Calculated properties

Crystal	Case	Theory	Remark	Quadrupole coupling C_Q of ¹⁷O [MHz]	Field-gradient asymmetry η
reduced-density amorphous InGaZnO4 (ρ = 5.53 g cm⁻³)	O atom (bonded to 1 In, 1 Ga and 1 Zn; 3.82 Å from the defect) at an O vacancy holding two H (charge 0; as two H on metals; the missing O was bonded to 4 In; nearest metals In at 2.1 Å, In at 2.3 Å, In at 2.3 Å, In at 2.5 Å and Zn at 3.5 Å)	DFT-r2SCAN	such values missed their lab check; a learned potential made the glass; the structure isn't a minimum in HSE06	5.47	0.50